DFT results

Calculations on baddeleyite-type scandium oxide fluoride with DD-r2SCANH yield a bandgap difference (lowest direct − fundamental, DD-r2SCANH) of 0.15 eV. Calculations on common salt with DD-r2SCANH yield a bandgap difference (lowest direct − fundamental, DD-r2SCANH) of 0.00 eV. With DD-r2SCANH with spin-orbit coupling, we obtain for orthorhombic barium diiodide a bandgap difference (lowest direct − fundamental, DD-r2SCANH) of 0.00 eV. Calculations on monoclinic potassium chlorate(V) with DD-r2SCANH yield a bandgap difference (lowest direct − fundamental, DD-r2SCANH) of 0.01 eV. With DD-r2SCANH, we obtain for monoclinic magnesium tetraphosphide (P2_1/c, monoclinic) a bandgap difference (lowest direct − fundamental, DD-r2SCANH) of 0.13 eV. With DD-r2SCANH with spin-orbit coupling, we obtain for cubic Cs2NaScI6 (Fm-3m, cubic) a bandgap difference (lowest direct − fundamental, DD-r2SCANH) of 0.00 eV. With DD-r2SCANH with spin-orbit coupling, we obtain for tetragonal Pt6S5Br2 (I-4m2, tetragonal) a bandgap difference (lowest direct − fundamental, DD-r2SCANH) of 0.19 eV. Calculations on monoclinic La2GaAlO6 (C2/m, monoclinic) with DD-r2SCANH with spin-orbit coupling yield a bandgap difference (lowest direct − fundamental, DD-r2SCANH) of 0.09 eV. With DD-r2SCANH with spin-orbit coupling, we obtain for triclinic TlAlSi2Te6 (P1, triclinic) a bandgap difference (lowest direct − fundamental, DD-r2SCANH) of 0.35 eV. Calculations on RbCu4Br5 (F-43m) with DD-r2SCANH with spin-orbit coupling yield a bandgap difference (lowest direct − fundamental, DD-r2SCANH) of 0.00 eV. With DD-r2SCANH with spin-orbit coupling, we obtain for monoclinic Pt2SeBr2 (C2/c, monoclinic) a bandgap difference (lowest direct − fundamental, DD-r2SCANH) of 0.07 eV. With DD-r2SCANH with spin-orbit coupling, we obtain for trigonal YCuSe2 (P3m1, trigonal) a bandgap difference (lowest direct − fundamental, DD-r2SCANH) of 0.51 eV. Calculations on wolframite-type GaTaO4 (P2/c) with DD-r2SCANH with spin-orbit coupling yield a bandgap difference (lowest direct − fundamental, DD-r2SCANH) of 0.20 eV. With DD-r2SCANH, we obtain for tetragonal K2MgSiS4 (I-42m, tetragonal) a bandgap difference (lowest direct − fundamental, DD-r2SCANH) of 0.00 eV. Calculations on Mg2C (Fm-3m) with DD-r2SCANH yield a bandgap difference (lowest direct − fundamental, DD-r2SCANH) of 0.92 eV. With DD-r2SCANH, we obtain for beta-trilithium nitride a bandgap difference (lowest direct − fundamental, DD-r2SCANH) of 1.06 eV. With DD-r2SCANH with spin-orbit coupling, we obtain for trigonal Cs2TiSb2S6 (P-3, trigonal) a bandgap difference (lowest direct − fundamental, DD-r2SCANH) of 0.09 eV. With DD-r2SCANH, we obtain for rhombohedral LiScS2 (R-3m, rhombohedral) a bandgap difference (lowest direct − fundamental, DD-r2SCANH) of 1.06 eV. With DD-r2SCANH with spin-orbit coupling, we obtain for tetragonal NaAl3P2Se2 (P-4m2, tetragonal) a bandgap difference (lowest direct − fundamental, DD-r2SCANH) of 0.00 eV. With DD-r2SCANH, we obtain for K3P7S19 (P1) a bandgap difference (lowest direct − fundamental, DD-r2SCANH) of 0.06 eV. With DD-r2SCANH, we obtain for Be2(CO3)F2 (Cmm2) a bandgap difference (lowest direct − fundamental, DD-r2SCANH) of 0.46 eV. With DD-r2SCANH with spin-orbit coupling, we obtain for tetragonal K2Na3Cd5O5F5 (P4mm, tetragonal) a bandgap difference (lowest direct − fundamental, DD-r2SCANH) of 1.23 eV. Calculations on grumiplucite (Bi2HgS4) (C2/m, monoclinic) with DD-r2SCANH with spin-orbit coupling yield a bandgap difference (lowest direct − fundamental, DD-r2SCANH) of 0.00 eV. With DD-r2SCANH, we obtain for LiSO3F (P63) a bandgap difference (lowest direct − fundamental, DD-r2SCANH) of 0.03 eV.